{"compound": "Ni₈PtFe₂Mn", "space_group": "P4mm", "method": "PBE", "electronic density of states near the Fermi level (within about 0.4 eV) [states/eV per atom]": 0.857, "spin polarisation near the Fermi level [%]": -38.14, "maximum atom-resolved spin moment [Bohr magnetons]": 3.253}
{"compound": "GaInS₂", "system": "2D sheet, on the lattice of InGaSe2", "method": "r2SCAN+rVV10", "remark": "doubtful", "ionization potential (IP) [eV]": 6.5}